DFT results

Compound, System, Theory, Remark, "Arrhenius pre-exponential of the diffusivity as log10(D0 in cm²/s), q = +2, T = 100–400 °C"
V_O in amorphous In-Zn-O (In:Zn = 2:1 at. ratio), 168-atom sample no. 8, DD-PBE0 + transition-state theory with r2SCAN prefactors, a learned potential made the glass; not checked against measurements; corrected for the glass's own relaxation, 0.8